Simulation summary

| formula | space group | system | functional | remark | result |
|---|---|---|---|---|---|
| Ca2Ir2Sn2B | C2/m | - | DFT-r2SCAN | - | electric field gradient Vzz at Ir 5.74 ×10²¹ V/m²; Ir quadrupolar asymmetry parameter ηQ 0.22 |
| Zr2CuGe4 | Cmcm | positive charge carriers (holes) | r2SCAN with spin–orbit coupling | The undoped crystal's own electrons and holes change the coefficient by 10 μV/K or more up to 10²¹ per cm³ at 300 K, up to 10²¹ at 600 K and up to 10²¹ at 900 K, and the second set's often at heavier doping and lower temperature too. Those values hang on the overlap, and on giving electrons and holes the same relaxation time | absolute Seebeck coefficient S(T = 300 K) at doping level N = 1e+20 cm⁻³ 6 uV/K |
| Li2AgOsCl8 | P-1 | Os-189 Mossbauer data | r2SCAN+rVV10 | - | Os quadrupole interaction eQV_zz -9.53 mm/s; electric field gradient Vzz at Os -13.4 ×10²¹ V/m²; Os quadrupolar asymmetry parameter ηQ 0.30 |
| Tl2Sn2S3 | C2/c | - | r2SCAN+rVV10 and r2SCAN | - | polaron effective mass mp* (holes) 1.4 m_e |
| Cu2Ga2Te3S | C2 | Va(S) | DD-RSH-CAM | - | (-/0) thermodynamic transition level above the valence band edge 0.99 eV; (-/0) thermodynamic transition level below the conduction band edge 0.81 eV; (2-/-) thermodynamic transition level above the valence band edge 1.26 eV; (2-/-) thermodynamic transition level below the conduction band edge 0.55 eV |
| ordered Mg0.5Cd0.5S | Cm | - | DFT-r2SCAN | - | 1D u_rms(Mg) at 0 K 0.060 Å; 1D u_rms(Cd) at 0 K 0.046 Å; 1D u_rms(S) at 0 K 0.054 Å |
| NiRhIrPt | P4mm | - | DFT-r2SCAN | - | electric field gradient Vzz at Ir 2.93 ×10²¹ V/m²; Ir quadrupolar asymmetry parameter ηQ 0.00; modulus of the iridium nuclear quadrupole coupling e²Qq/h 57.8 MHz; max. NQR freq. (Ir) 28.9 MHz; electric field gradient Vzz at Pt 5.26 ×10²¹ V/m²; Pt quadrupolar asymmetry parameter ηQ 0.00 |
| C14H16CoO9 | P-1 | - | r2SCAN+rVV10 | - | total magnetic moment per atom 0.00 μ_B/atom |